short-circuited Pt/o-Hf₀.₅Zr₀.₅O₂/Pt heterostructure (polar Pca2_1 phase, all layers (111)-oriented), 6 cation planes thick, ordered alloy, fcc Pt strained to fit the film, abrupt single-domain model, polarization counted from cubic fluorite, with 1/2 O removed and 1/2 N added for each outermost cation at its top interface, polarized toward the top interface | PBEsol with a finer k-mesh on r²SCAN+rVV10 geometries (remark: not checked against measurements; an electrode reconstructed; an energy is sensitive to the k-mesh; an electrode reconstructed in the reference capacitor; includes any change in the interface's reconstruction) | energy change from the stoichiometric interface (relative to O2 and N2 at 0 K, uncorrected) 3.14 eV per O replaced